Formula; System; Functional; Remark; ε(+1/0) − E_VBM, InP [eV]
P on In's site near the interface of Al2O3 on In-terminated InP(001); 0.9 Å into the InP from interface 1, the upper cation-terminated (001) face of InP against Al2O3, at a site bonded to 2 O + 2 P; HISS; "one site in one model; a metastable level in HSE06; includes a wider rearrangement of the stack; a charge may be bound only by the small cell; the same calculation in HSE06 missed its lab check"; 1.04